Simulation summary

Crystal, Space group, Case, Functional, Remark, Lowest ω_opt(Γ) (< 0 if imaginary) [cm⁻¹]
TaCoNi2, "P4/mmm, #123", -, DFT-PBEsol, -, 156.5
Ca2IrO4, "I4/mmm, #139", -, DFT-HSE06, doubtful: the cell isn't fully relaxed, 63.28
Sr4MgS5, I4/mmm, -, PET-OMat-S (machine-learned potential), -, -142.9
Bi2S2Te, "I4/mmm, #139", -, DFT-PBEsol, -, -49.50
Nb4Pb4BiSb3, "I4mm, #107", -, PET-OMat-S (machine-learned potential), -, 22.66
B5P2BiSb2, "R3m, #160", -, PET-OMat-S (machine-learned potential), -, 60.26
rock salt ScN, -, "+1% equibiaxial strain in (001), other strain components zero", DFT-PBEsol, -, 271.9
ordered In1.5Al1.5NAs2, "P3m1, #156", -, MACE-MPA-0 (machine-learned potential), -, 25.70
BaYAlO4, "I4mm, #107", -, SevenNet-l3i5 (machine-learned potential), -, 80.83
Zr3TaSe8, R-3m, -, rVV10, -, 52.64
La4In2O, "I4/mmm, #139", -, MACE-MPA-0 (machine-learned potential), -, 39.92
Ba4CoCuSi6, "Fmm2, #42", -, DFT-r2SCAN, doubtful: the result may have an error that comes from the set-up or the analysis, -165.7
C6H5IN2, "P-1, #2", -, rVV10, -, 30.27
ordered Mg0.25Cd0.25Hg0.5Te, "Pmm2, #25", -, DFT-PBEsol, -, 21.73
Ti5Co, "Cmmm, #65", -, DFT-r2SCAN, -, 69.26
ZnPo, "P63mc, #186", -, DFT-PBEsol, -, 26.81